compound; method; remark; result
cubic CaF₂(111) covered by orthorhombic NiGe(101); r2SCAN+rVV10 with HSE06 band edges; this method failed a lab check: a barrier's change between two metals on one substrate; "n-type Schottky barrier height 4.02 eV; p-type Schottky barrier height 5.47 eV"
I-42d MgGeAs2(001) on Pnma LaYO3(100); r2SCAN+rVV10 with HSE06 band edges; -; "valence band offset Ev(film) − Ev(substrate) 2.97 eV; conduction band offset Ec(film) − Ec(substrate) -1.88 eV"
Bi(0001)/α-silicon nitride-type Si₃N₄(101̄0); r2SCAN+rVV10; -; metal–substrate distance 2.35 Å
tetragonal ZnSnAs₂(110) on top of cubic InAs(110); r2SCAN+rVV10; not checked against measurements; "valence band offset Ev(film) − Ev(substrate) 0.13 eV; conduction band offset Ec(film) − Ec(substrate) 0.37 eV"